- AuMgSb (F-43m): r²SCAN+rVV10 magnetic moment 0.00 μB per atom
- As2TeS2 (C2): r²SCAN+rVV10 magnetic moment 0.00 μB per atom
- Ga4Bi2O9 (Pbam): r²SCANh magnetic moment 0.00 μB per atom
- NiCdCa5Se7 (R3m): DFT (r2SCAN) magnetic moment 0.00 μB per atom
- SnCrF7 (Imma): r²SCAN+U+rVV10 magnetic moment 0.00 μB per atom
- Mg3Pd5Ti3O19 (P-1): r²SCAN+U magnetic moment 0.00 μB per atom
- IrScS3 (P21/m): r²SCAN+rVV10 magnetic moment 0.00 μB per atom
- Sn2LiNa (R-3m): DFT (r2SCAN) magnetic moment 0.00 μB per atom